Simulation summary

transition-state theory on optB88-vdW//r2SCAN+rVV10 predicts that MoCl5 adsorbed on a full inhibitor layer of 1,3-diisopropylimidazol-2-ylidene (bound by IiPr → C9H15N2* + ½ H2; 1.7 per nm²), less one molecule per cell, on bare TiN(100) (1.78 nm² cell, gas at 10 Pa) (remark: not checked against measurements; its electronic state is in doubt; with estimated vibrations) has a log10(equilibrium coverage) of the molecularly adsorbed species at 400 °C, as a fraction of sites and with reactions neglected of 0.0.

transition-state theory on optB88-vdW//r2SCAN+rVV10 gives MoO2Cl2 adsorbed on a full inhibitor layer of octylphosphonic acid (bound by OctPO3H2 → PC8H18O3* + ½ H2; 5.9 per nm²) on Mo(110) (clean surface) (1.54 nm² periodic slab, gas held at 10 Pa) (remark: not checked against measurements; with estimated vibrations) a log10(equilibrium coverage) of the molecularly adsorbed species at 400 °C, as a fraction of sites and with reactions neglected of -8.5.

transition-state theory on rev-vdW-DF2//r2SCAN+rVV10 gives trimethylgallium adsorbed on a full inhibitor layer of butanethiol (bound by BuSH + OH* → C4H9S* + H2O; 3.3 per nm²) on amorphous HfO2 with 6.7 OH per 100 Å² of surface (1.19 nm² periodic slab, gas held at 10 Pa) (remark: not checked against measurements; one patch of a glass that a learned potential made; with estimated vibrations) a log10(equilibrium coverage) of the molecularly adsorbed species at 250 °C, as a fraction of sites and with reactions neglected of -7.8.

transition-state theory on rev-vdW-DF2//r2SCAN+rVV10 predicts that bis(cyclopentadienyl)dihydridomolybdenum adsorbed on a full inhibitor layer of aniline (bound by aniline → C6H6N* + ½ H2; 2.7 per nm²), less one molecule per cell, on W(110) (clean surface) (1.48 nm² periodic slab, gas held at 10 Pa) (remark: not checked against measurements; with estimated vibrations) has a log10(equilibrium coverage) of the molecularly adsorbed species at 250 °C, as a fraction of sites and with reactions neglected of 0.0.